DFT results

crystal; symmetry; method; result
selenium(IV) oxide; #9; r2SCAN; r2SCAN band gap without spin-orbit coupling 3.44 eV
MnFeCrO4; #91; r²SCAN+U; "effective density of states in the valence band at room temperature 4e+20 cm⁻³; energy offset ΔE to the next same-spin valence band 0.00 eV; absolute energy difference between the majority- and minority-spin VBMs 0.91 eV"
Ca2Au7; #63; r2SCAN; formation energy per atom -0.6 eV per atom
NbV3C2; #74; r2SCAN; "mean Bader atomic volume of niobium 14.8 Å3; mean Bader atomic volume of vanadium 11.0 Å3; mean Bader atomic volume of carbon 11.7 Å3"
bismuth zinc titanate; #8; r²SCAN+rVV10; "E_hull 41 meV per atom; E_coh per atom 4.89 eV per atom; crystal density 7.69 g cm⁻³; E_form (SOC) -1.927 eV per atom"
Y4GaPTe2; #10; r²SCAN+rVV10; "44 component of the elastic stiffness tensor in Voigt notation 57.5 GPa; 55 component of the elastic stiffness tensor in Voigt notation 55.9 GPa; 66 component of the elastic stiffness tensor in Voigt notation 44.0 GPa; 15 component of the elastic stiffness tensor in Voigt notation -18.3 GPa; 25 component of the elastic stiffness tensor in Voigt notation 22.7 GPa; 35 component of the elastic stiffness tensor in Voigt notation 0.4 GPa"
CaMg2SbAs; P3m1; HSE06; calculated band-gap energy 1.6 eV
La3SbN; #127; r²SCAN+rVV10; "per-atom electron population of the occupied Sb(5p) states 3.6; Sb 5p-band center vs. E_F (occupied states) -3.00 eV; per-atom electron population of the occupied N(2p) states 3.8; N 2p-band center vs. E_F (occupied states) -3.31 eV"